{"compound": "gaseous Si(SiCl3)Cl2", "system": "name: dichloro(trichlorosilyl)silicon", "method": "binary-encounter-Bethe (BEB) theory on Hartree-Fock orbitals with an ωB97M-V threshold", "remark": "not checked against measurements", "total ionization cross section at an incident electron energy of 10 eV [Å²]": 0.208, "total ionization cross section at an incident electron energy of 12 eV [Å²]": 0.481, "total ionization cross section at an incident electron energy of 15 eV [Å²]": 2.10, "total ionization cross section at an incident electron energy of 20 eV [Å²]": 6.97, "total ionization cross section at an incident electron energy of 30 eV [Å²]": 13.7, "total ionization cross section at an incident electron energy of 50 eV [Å²]": 19.0}